Calculated properties

Compound	Symmetry	System	Functional	Remark	Result
Hf2N2Se	Immm	-	PET-OMat-S (machine-learned potential)	-	bulk modulus 122 GPa
Mg2Zn4S2TeSe3	C2	-	r²SCAN	-	static εr 8.6
Mg2CoSn	P63/mmc	-1% uniaxial strain along [11-20]	r²SCAN	-	minimum optical phonon frequency ω_min at the Γ point (imaginary modes negative) 83.72 cm⁻¹
Rh3Sn	#221	-	MACE-MPA-0 (machine-learned potential)	-	polycrystalline shear modulus in the Voigt-Reuss-Hill approximation 78.27 GPa; Young's modulus (Voigt–Reuss–Hill average) 206.6 GPa; relative energy vs. the P63/mmc polymorph 1.24 meV per atom; Poisson's ratio νH in the Hill approximation 0.320; longitudinal wave velocity of the polycrystalline aggregate 5.077 km s⁻¹; speed of sound (shear waves, polycrystal) 2.613 km s⁻¹
Cu2Al	#129	-	r²SCAN	-	ρλ along the c-axis 8.540 10⁻¹⁶ Ω m²
CaYIrRh3	#160	-	WC	-	density of states within about 0.4 eV of the Fermi energy 0.844 states/eV per atom
ordered MgGe0.5Si0.5P2	#82	-	r²SCAN	-	formation energy per atom -0.46 eV atom⁻¹
Pd7Ni	#225	-	r²SCAN	-	density of states within about 0.2 eV of the Fermi energy 1.287 states/eV per atom; degree of spin polarisation around EF -69.93 %; largest local magnetic moment (spin contribution) 1.155 μ_B
spinel CdAl2O4	Fd-3m	-	GW (G0W0 from HSE06)	-	calculated band gap Eg 5.34 eV
FeSbS	#31	-	PET-OMat-S (machine-learned potential)	without LO-TO splitting	highest optical phonon frequency at Γ 323 cm⁻¹
Ba4BiAsO8	#65	+0.75% uniaxial strain along [100]	MACE-MPA-0 (machine-learned potential)	-	minimum optical phonon frequency ω_min at the Γ point (imaginary modes negative) -52.76 cm⁻¹
CuAlGaS3Br	#8	+3% shear strain between [001] and [010]	r2SCAN+D3(BJ)	-	calculated band gap Eg 1.50 eV
Hg3Sb2I2	#2	-	vdW-DF3-opt2	-	V/N 36.0 Å^3/atom
Cs2TaOBrCl4	#107	-	MACE-MPA-0 (machine-learned potential)	-	formation energy per atom -1.97 eV atom⁻¹
TiCo2Pt	#123	-0.75% biaxial strain in the (001) plane	EAM (force field)	doubtful: it relaxed to a cell whose proportions differ from the given one's by over 8%	strain energy per atom 0.658 meV per atom; half-trace of the in-plane stress tensor (compression negative) -1.068 GPa
As3PS6	P21	-	HISS+SOC	-	calculated band gap Eg 3.29 eV
Sc3RuCu2	P4/mmm	-	PET-OMat-S (machine-learned potential)	-	elastic modulus C44 47.71 GPa; Poisson's ratio νH in the Hill approximation 0.305; longitudinal wave velocity of the polycrystalline aggregate 5.193 km s⁻¹; speed of sound (shear waves, polycrystal) 2.748 km s⁻¹; Debye temperature (elastic) 355.7 K
KAsS2	P-3m1	-	BEEF-vdW	-	elastic modulus C13 22.80 GPa; elastic modulus C33 87.04 GPa; elastic modulus C44 24.90 GPa; Poisson's ratio νH in the Hill approximation 0.242; longitudinal wave velocity of the polycrystalline aggregate 5.072 km s⁻¹; speed of sound (shear waves, polycrystal) 2.961 km s⁻¹
SrV2O6	#12	+2.4% biaxial strain in the (010) plane, other dimensions held	r²SCAN	-	mean nearest-neighbour (NN) spacing 1.798 Å; maximum first-shell bond length around strontium 2.523 Å
ordered MgTe0.5S0.5	#8	-	PBEsol	-	V/N 27.4 Å^3/atom
ordered Hf3Te0.5Se1.5	#38	on the lattice of Ti6TeSe3	r2SCAN+rVV10	without LO-TO splitting	highest optical phonon frequency at Γ 264 cm⁻¹
Sc3Zn2Ga	P4/mmm	-	r²SCAN	-	calculated band gap Eg 0.00 eV
BaCaZnTe3	Cmcm	-	r²SCAN	-	V/N 33.7 Å^3/atom
Cs2Li2SnO4	#12	on the lattice of Rb2Li2SnO4	r²SCAN	without LO-TO splitting	highest optical phonon frequency at Γ 684 cm⁻¹